Formula & Space group & Case & Method & Electron affinity [eV] \\
\hline
GaAl2AsSb2 & Imm2 & (100) surface, 6.4 Å film & HSE03 & 4.81 \\
skippenite (Bi2Se2Te) & - & nanosheet, 1 layer & PBE+D3(BJ) & 4.70 \\
(010)-oriented rhombohedral In4AlP3Sb2 surface & #160 & 8.6 Å film & HSE06+D3(BJ) & 3.73 \\
As2Se3 & C2/m & sheet, 2 layers & revPBE+D3(BJ) & 4.28 \\
MnBi2S4 & R-3m & sheet, 2 layers & rev-vdW-DF2 & 4.89 \\
AgP2 & P21/c & (001) surface, 7.2 Å film & r2SCAN+D4 & 5.04 \\
(001)-oriented monoclinic ordered Hf0.5Zr0.5O2 surface & #4 & 15.8 Å film & HSE06@PBE & 1.32 \\
SnAsSe3 & R-3 & sheet, 2 layers & HSE06@PBE & 4.62 \\